Q: What does HSE06 give for an Al-site vacancy ($\mathrm{V_{Al}}$) in theta-alumina [C2/m] (in its lowest form at each charge) (remark: the supercell may bias an open shell's anisotropy; not checked against measurements)?
A: The formation energy shift per percent of tensile biaxial (001) strain, q = -2, at E$_{F}$ = E$_{V}$ is 200 meV/% and the formation energy change per unit tensile strain under [100] uniaxial stress, q = -2, E$_{F}$ at the valence band maximum is -45 meV/%.